DFT results

With HSE06+D3, we obtain for orthorhombic S (sulfur) (C222<sub>1</sub>) (-0.75% biaxial strain in the (001) plane) a calculated VBM–CBM gap of 2.9 eV. Measurements on unstrained S (Fddd) find a band gap of 2.65 eV (298 K).
Calculations on orthorhombic Al<sub>3</sub>BP<sub>3</sub>As (Pmm2) (-0.75% biaxial strain in the (001) plane) with DD-RSH-CAM yield a calculated VBM–CBM gap of 1.4 eV.